## GaN, defect pair of a native Ga interstitial and a substitutional Cd impurity at the Ga site (Ga_i–Cd_Ga), q = +2
r²SCAN results
remark: such values missed their lab check
N 1s core-electron binding energy shift ΔCEBE referenced to defect-free bulk (initial-state model, mean of 2 atoms at a distance of 1.9 Å from the defect centre): 1.31 eV
N 1s binding energy shift relative to defect-free bulk in the initial-state approximation (single atom 2.4 Å from the defect centre): 0.95 eV
N 1s binding energy shift relative to defect-free bulk in the initial-state approximation (single atom 2.6 Å from the defect centre): 0.27 eV
N 1s binding energy shift relative to defect-free bulk in the initial-state approximation (single atom 3.1 Å from the defect centre): 1.43 eV
N 1s core-electron binding energy shift ΔCEBE referenced to defect-free bulk (initial-state model, mean of 2 atoms at a distance of 3.5 Å from the defect centre): 1.06 eV

## hexagonal BN, defect pair of a substitutional O impurity at the N site and antisite B on the N sublattice (O_N–B_N), at the experimental lattice parameters, charge state -1
r²SCAN results
remark: such values missed their lab check
N 1s core-electron binding energy shift ΔCEBE referenced to defect-free bulk (initial-state model, mean of 2 atoms at a distance of 2.2 Å from the defect centre): -0.75 eV
N 1s binding energy shift relative to defect-free bulk in the initial-state approximation (single atom 2.9 Å from the defect centre): -1.63 eV
N 1s core-electron binding energy shift ΔCEBE referenced to defect-free bulk (initial-state model, mean of 2 atoms at a distance of 3.3 Å from the defect centre): -0.11 eV
initial-state ΔE_B(N 1s), defective minus perfect crystal, for a single atom 3.4 Å from the defect centre (lower signed value of 2 site types there): -1.65 eV
nitrogen 1s initial-state chemical shift in binding energy, referenced to the perfect lattice and averaged over the 2 atoms in the higher-valued of 2 distinct sets lying 3.4 Å from the centre of the defect: -1.19 eV
initial-state ΔE_B(N 1s), defective minus perfect crystal, for a single atom 3.8 Å from the defect centre (lower signed value of 2 site types there): -1.24 eV